Simulation summary

| Crystal | Symmetry | Theory | Remark | Highest-frequency Γ mode without LO–TO splitting [cm⁻¹] |
|---|---|---|---|---|
| beta′-AgZn | Pm-3m | LDA | without LO-TO splitting | 169 |
| PbHgSSe | P3m1 | PET-MAD-S 1.6 (machine-learned potential) | without LO-TO splitting | 248 |